Computed values

harmonic transition-state theory on rev-vdW-DF2 gives HCHO* → HCO* + H* on Ru(0001) precovered with 2.9 CH2CHCH2/nm² (1.02 nm² of surface per periodic cell) (remark: this method missed its lab check on clean surfaces' barriers) a log10 of the forward rate constant in s⁻¹ (200 °C) of 12.3, a log10 of the forward rate constant in s⁻¹ (300 °C) of 12.5 and a log10 of the forward rate constant in s⁻¹ (400 °C) of 12.6.
DFT-r2SCAN predicts that an O atom (bonded to 1 Ga and 3 Zn; 2.54 Å from the defect) at an O vacancy (charge 0; the missing O was bonded to 3 Ga; nearest metals Ga at 1.6 Å, Ga at 2.5 Å, Zn at 2.6 Å, Ga at 2.6 Å and Ga at 3.3 Å) in non-crystalline In–Ga–Zn oxide with [In]:[Ga]:[Zn] = 1:3:2 (remark: not checked against measurements; a learned potential made the glass; with the core hole its sign may differ) has an initial-state O 1s binding-energy shift (relative to its element's mean in the defect-free film) of 0.16 eV and an initial-state O 1s binding-energy shift (relative to the same atom without the defect) of 0.26 eV.
rev-vdW-DF2 predicts that atomic F adsorbed on Si-terminated MnP-type RhSi(011) (axes b < a < c) precovered with 7.6 F per nm² (1.58 nm² of surface per periodic cell) (remark: the surface itself rearranges; the layer rearranges into a higher form than its reference, and a lower one may exist; an adsorbed state may be short-lived; the search may have missed a lower arrangement of the layer) has a net Bader charge on the adsorbate of -0.84 e, a work function change on adsorption of 0.03 eV and a highest harmonic wavenumber of the adsorbate of 644 cm-1.
rev-vdW-DF2 predicts that nitrogen atom adsorbed on Al/Co-terminated CoAl (110) at an Al(CH3) precoverage of 5.5 per nm² (0.91 nm² of surface per periodic cell) (remark: this method missed its lab check on clean surfaces) has a formation energy (against NH3(g) and H2(g)) of 0.37 eV and a change in adsorption energy from the clean surface (positive if weaker) of 0.32 eV.
ωB97M-V/C-PCM//B3LYP-D4 predicts that the aqueous oxidation of the Si-H bond of Si(OH)-H on an edge of a ten-atom cage cut from silicon and capped with H, as on a (100) face (a cluster model of silicon) by H2O2 with F⁻ (explicit solvation +3 H2O, 1 M etchant, components pre-bound, alternative to the lowest path located, stepwise oxidation) (remark: this method missed its lab check; probably too high, as this functional overestimates saddles with a long O-O bond) has a Gibbs energy barrier at 25 °C (largest rise from the reactants or any minimum reached first) of 99.1 kJ/mol.
LAK on r2SCAN geometries gives an O atom (bonded to 2 In, 1 Ga and 1 Zn; 2.92 Å from the defect) at an O vacancy (charge +2; the missing O was bonded to 1 In, 1 Ga and 1 Zn; nearest metals In at 2.2 Å, Ga at 2.3 Å, Zn at 2.4 Å, Zn at 3.2 Å and Zn at 3.3 Å) in amorphous In-Ga-Zn oxide (In:Ga:Zn = 1:1:2) (remark: such values missed their lab check; a learned potential made the glass) a quadrupole coupling C_Q of ¹⁷O of -2.87 MHz.
r2SCAN with half a core hole predicts that an O atom (neighbours Ga at 1.87 Å (which has 4 O), Ga at 1.89 Å (4 O), Zn at 2.08 Å (4 O), Zn at 2.10 Å (4 O)) in amorphous Ga-Zn oxide (Ga:Zn = 1:2) (defect-free, quenched sample 7, 1 eV broadening, energy scale calibrated to ZnO's measured peak) (remark: such values missed their lab check; a learned potential made the glass) has an onset of the O K-edge absorption (where the cross-section reaches 0.25 Mb) of 533.10 eV, a centroid of the O K-edge absorption (over 528 to 548 eV) of 539.19 eV, a peak energy of the O K-edge absorption (1st of 4 peaks) of 537.0 eV, a peak energy of the O K-edge absorption (2nd of 4 peaks) of 539.0 eV, a peak energy of the O K-edge absorption (3rd of 4 peaks) of 544.8 eV and a peak energy of the O K-edge absorption (4th of 4 peaks) of 547.0 eV.
DFT-r2SCAN predicts that the C vacancy at the Lomer edge dislocation in C (space group Fd-3m) (Burgers vector 1/2⟨110⟩, line along ⟨110⟩, glide plane (001), core structure: 5/7 ring, one defect per 10.1 Å of line) (remark: not checked against measurements; the crystal between the cell's cores is strongly sheared) has a transition level above the bulk valence band (+1/0, at the core) of 0.25 eV, a transition level above the bulk valence band (0/-1, at the core) of 1.74 eV, a transition level above the bulk valence band (-1/-2, at the core) of 2.97 eV, a transition level above the bulk valence band (+1/0, in the bulk) of 0.39 eV, a transition level above the bulk valence band (0/-1, in the bulk) of 1.81 eV and a transition level above the bulk valence band (-1/-2, in the bulk) of 4.19 eV.
r2SCAN+rVV10//rev-vdW-DF2 predicts that H2 adsorbed on Ir(211) precovered with 9.1 H per nm² (1.09 nm² cell) (remark: the same calculation in rev-vdW-DF2 missed its lab check on clean surfaces) has an adsorption energy (negative if bound) of -0.07 eV.
DFT-r2SCAN gives Pd migration by the interstitial mechanism in wurtzite BeO (space group P63mc) (path: the lowest for long-range travel within one plane, charge 0) (remark: not checked against measurements) a lowest principal value of the saddle's elastic dipole less the ground state's orientation average (positive if it expands the crystal) of -3.1 eV, a middle principal value of the saddle's elastic dipole less the ground state's orientation average (positive if it expands the crystal) of 3.0 eV and a highest principal value of the saddle's elastic dipole less the ground state's orientation average (positive if it expands the crystal) of 6.2 eV.
HISS gives Bi on Ti's site in anatase TiO2 (space group I41/amd) (net spin 0 μB at charge +1 and 1 μB at charge 0) (remark: one charge is never the lowest (negative U); such barriers missed their lab check, and real ones can be far lower) a classical capture barrier from the configuration-coordinate curves (electron capture at charge +1) of 0.02 eV and a Marcus capture barrier (electron capture at charge +1) of 0.02 eV.
DD-PBE0 on HSE06 geometries predicts that cadmium at the zirconium position in monoclinic zirconium dioxide (space group P21/c) (charge -1, spin 1/2, about C1 symmetry, nucleus: Zr with 7 O at 2.10 to 2.17 Å, 2.1 Å from the atom with the most spin) (remark: this charge is never the stable one; the isotropic part lacks core polarization) has an axial ⁹¹Zr hyperfine coupling b (A∥ = a + 2b) of -0.40 MHz.
DFT-PBEsol gives the band of the symmetric Co-C stretch of CH bonded to two C and Co (one mode per cell) at the reacting site after the step CoCp(CO)2 → Co(C5H5)(CO)* + CO* on pristine Rh(111) (cell covering 1.0 square nanometres) (remark: such values missed their lab check in r2SCAN+rVV10; the product may have lower forms) a harmonic wavenumber of 410 cm-1.
DFT-r2SCAN predicts that Zn on Al's site next to a vacancy of Al in wurtzite AlN (space group P63mc) (net spin 2 μB at charge 0 and 3 μB at charge -1) (remark: the spin is unsure; may be a broken-symmetry spin state; such values missed their lab check) has a relaxation energy (charge 0, from the geometry of charge -1) of 0.40 eV, a Huang Rhys factor (charge 0, from the geometry of charge -1) of 5.8, an effective phonon energy (charge 0, along the 0/-1 configuration coordinate) of 51 meV, a relaxation energy (charge -1, from the geometry of charge 0) of 0.41 eV, a Huang Rhys factor (charge -1, from the geometry of charge 0) of 5.9 and an effective phonon energy (charge -1, along the 0/-1 configuration coordinate) of 51 meV.
HISS predicts that an As vacancy with added H near the interface of Al2O3 on GaAs(001) terminated by arsenic (0.7 Å deep in GaAs, interface 1, top As-terminated GaAs(001)/Al2O3 interface) (remark: one site in one model; shallow levels aren't counted; a stable charge may be missing; its depth differs with its charge) has a stable charge with the Fermi level at the VBM of GaAs of 0.00 e and a stable charge with the Fermi level at the CBM of GaAs of -1 e.
CCSD(T)//ωB97X-D3(BJ) gives gaseous TePhCl (name: chloro(phenyl)tellurium) (remark: not checked against measurements) a vertical ionization energy of 8.21 eV, an adiabatic ionization energy of 7.97 eV, a vertical electron affinity of 0.65 eV, an adiabatic electron affinity of 1.65 eV and an anion vertical detachment energy of 2.59 eV.
HISS gives a non-defective Si–O bond near the interface of HfO2/SiO2 on strained Si0.75Ge0.25(001) (lattice-matched to Si) (0.5 Å into the amorphous SiO2 from interface 1, the upper (001) face of Si0.75Ge0.25 against SiO2, total charge 0, reaction: Si-O + H2O → Si-OH + H-O) (remark: one path at one site in one model; the molecule starts bonded to another atom; may include a change elsewhere in the stack; not checked against measurements) an energy of the initial state relative to the neutral site alone and H2O in the gas of -1.59 eV.
DFT-PBEsol gives a free-standing 1.13 nm thick (111) film of Pt (space group Fm-3m) (5 atomic layers, with 7.5 Cl atoms/nm² adsorbed in an ordered layer on the top face) (remark: this method missed its lab check on elements' work functions) a work function (mean of the top and bottom faces) of 5.87 eV.
dielectric-dependent r2SCAN hybrid on r2SCAN geometries gives F_C at the Si core of the 90° Shockley partial dislocation in SiC (silicon carbide) (space group F-43m) (Burgers vector 1/6⟨112⟩, line along ⟨110⟩, glide plane (111), core structure: glide set, with the double-period reconstruction, one defect per 12.3 Å of line) (remark: the same calculation in r2SCAN missed its lab check in Si) a binding energy to the dislocation (positive if they attract, Fermi level at mid-gap, charge +1 at the core and +2 in the bulk) of 2.30 eV.
DFT-HSE06 predicts that a pair made of beryllium at the boron position and carbon at the nitrogen position in h-boron nitride (space group P63/mmc) (at the measured lattice, charge +1, spin 1/2, about Cs symmetry, nucleus: B with 3 N at 1.44 to 1.46 Å, 1.46 Å from the atom with the most spin, mean of 2 alike, the higher in isotropic coupling's size of 2 such) (remark: in a test radical the isotropic part was over 25% off the all-electron value) has a principal ¹¹B hyperfine value (smallest in size) of -6.05 MHz, a principal ¹¹B hyperfine value (middle in size) of -15.5 MHz, a principal ¹¹B hyperfine value (largest in size) of -16.9 MHz and a core-polarization part of the isotropic ¹¹B hyperfine coupling of 0.65 MHz.
PBEsol on r2SCAN geometries predicts that Ta-site Be in amorphous Ta50C25N25 (sample mean, one value per site) (remark: not checked against measurements; a learned potential made the glass) has a substitution energy (against bulk Be and bulk Ta) of 1.39 eV.
optB88-vdW//rev-vdW-DF2 gives the fragmentation of surface-bound Mo(NH3)(CO)6 into surface-bound Mo(CO)6 and NH3 on the (001) face of beta-Mo2N terminated by molybdenum and nitrogen (remark: the same calculation in rev-vdW-DF2 missed its lab check; only an estimate, as no saddle converged) an activation barrier from the adsorbed reactant of 0.60 eV.
r2SCAN on r2SCAN+rVV10 geometries predicts that a surface O atom (bonded to 2 La, and to Zr of the adsorbate; 0.3 Å below the adsorbate-free surface's top heavy atom) beside the adsorbed product of the step O-H* + Zr(NMe2)4 → O-Zr(NMe2)3* + HNMe2 on hydroxylated hexagonal La2O3(0001), with 10.0 OH per nm² (coverage 0.83 per nm²) (remark: one of several forms of this termination; the surface is metastable, as it has a lower form; the product may have lower forms) has a Bader charge of O (ground state) of -1.31 e.
DFT-r2SCAN predicts that an O atom (bonded to 1 In and 2 Ga; 3.88 Å from the defect) at an O vacancy (charge +2; the missing O was bonded to 4 In; nearest metals In at 2.0 Å, In at 2.3 Å, In at 2.3 Å, In at 2.4 Å and Ga at 3.8 Å) in non-crystalline In–Ga–Zn oxide with [In]:[Ga]:[Zn] = 2:3:1 (remark: not checked against measurements; a learned potential made the glass; includes a lasting rearrangement of the glass; without the cell's charged background, about 0.2 eV higher per unit of positive charge; with the core hole its sign may differ) has an initial-state O 1s binding-energy shift (relative to its element's mean in the defect-free film) of -0.16 eV and an initial-state O 1s binding-energy shift (relative to the same atom without the defect) of 0.17 eV.
rev-vdW-DF2 gives SiCl4* → SiCl3* + Cl* on TaSi2(10-12), Si-terminated, 6.5 CH3O nm⁻² precoverage (1.53 nm² of surface per periodic cell) (remark: the barrier may be too high, as the path starts above the reactants' lowest state; the surface itself rearranges; the layer rearranges into a higher form than its reference, and a lower one may exist; the barrier may be too low, as DFT didn't follow the whole path) a Si-Cl distance in the transition state (breaking bond) of 2.37 Å, a magnitude of the transition state's imaginary frequency (rigid slab) of 152 cm-1, a net Bader charge on the adsorbate in the transition state of -0.57 e and a zero-point correction to the forward barrier of -0.05 eV.
DFT-HSE06 predicts that gold in an interstitial position in ordered In0.25Al0.75P (space group P-43m) (ordered phase of the alloy) (remark: a lower state may be missing; this method missed its lab check on levels) has a zero phonon line (hole capture at charge 0) of 1.79 eV, a relaxation energy (hole capture at charge 0) of 0.46 eV, a mean phonon energy (hole capture at charge 0) of 28 meV, a lower bound on the Huang Rhys factor (hole capture at charge 0) of 16.5, a classical barrier to nonradiative capture (hole capture at charge 0) of 0.97 eV and an emission peak if radiative (hole capture at charge 0) of 1.33 eV.
rev-vdW-DF2 gives *CH2OH → *HCHO + *H on Ni2Al3(10-11) (Al-terminated) (remark: this method missed its lab check) an activation barrier from the adsorbed reactant of 0.57 eV.
ωB97M-V with measured sublimation enthalpies and rev-vdW-DF2's formation energy of the solid predicts that the reaction Sc(acac)3(g) + SiH2I2(g) → ScSi(s) + 9/2 C2H2(g) + 6 CO(g) + 7 H2(g) + 2 I(g) (acac: acetylacetonate) (remark: this method missed its lab check) has a reaction enthalpy at 298 K of 24.32 eV.
TASK on r2SCAN+rVV10 geometries gives a shorted capacitor of polar (Pca21) Hf0.5Zr0.5O2 (001) between O-ended RuO2(100) electrodes (10 cation planes thick, ordered alloy, rutile RuO2 strained to fit the film, abrupt single-domain model, polarization counted from cubic fluorite) (remark: the same calculation in r2SCAN+rVV10 missed its lab check; sensitive to spin; includes any change in the interface's bonding) a change in the electron barrier on polarization switching (pointing away from the electrode minus toward it) of 1.78 eV.
r2SCAN-D4//ωB97X-D3(BJ) gives the post-reaction complex of the ligand exchange RhH2Cl + AlH3 → RhH3 + AlH2Cl in the gas phase (singlet spin state) (remark: not checked against measurements) an enthalpy at 298 K relative to the separated reactants of -308.5 kJ/mol.
rev-vdW-DF2 gives an ordered monolayer of the silanetriol C6H8O3Si (O-H* + R-Si(OH)3 → O-Si(OH)2R* + H2O, R = phenyl) on hydroxylated rutile SnO2(110), with 4.7 terminal OH and 4.7 bridging OH per nm² (4.66 molecules/nm², 2 per cell) (remark: sensitive to the slab's thickness; the silanes aren't cross-linked; includes a rearrangement of the surface) a mean number of bonds to the surface of 1 per molecule and a mean bond length from the molecule's Si to the surface's O of 1.70 Å.
rev-vdW-DF2//r2SCAN+rVV10 predicts that the reaction Zr(SCH3)2* + 2 F* → Zr vacancy + ZrF2(SCH3)2(g) at a top Zr atom (originally bonded to 6 F; already out on the surface, 6.4 Å from its lattice site) on fluorinated m-ZrO2(-111), F areal density 18.0 × 10¹⁴ cm⁻² (1.33 nm² cell of a rebuilt version of the surface) (remark: not checked against measurements; a state may be metastable; includes a rearrangement of the surface; the surface has many rebuilt forms, and lower ones may exist; the surface is metastable, as it has a lower form) has a desorption energy of the etch product of 2.97 eV.